According to DFT (r2SCAN), dhcp FeH (P6_3/mmc) has a bare conduction-electron plasma energy Ep of 5.17 eV, a lowest unscreened intraband plasma energy over electric-field directions of 4.70 eV, a lowest plasmon energy of 21.26 eV, a solar-weighted absorptance of an optically thick sample of 42 %, a T_lum (film thickness 10 nm) of 26 % and a width of the hyperbolic frequency range of 0.00 eV.
At the DFT (r2SCAN) level, In11NiLa3 (P4/mmm) shows a bare conduction-electron plasma energy Ep of 4.48 eV, a lowest unscreened intraband plasma energy over electric-field directions of 3.15 eV, a lowest plasmon energy of 11.98 eV, a −Re(ε)/Im(ε) at a wavelength of 633 nm of 0.59, a solar-weighted absorptance of an optically thick sample of 30 % and a T_lum (film thickness 10 nm) of 20 %.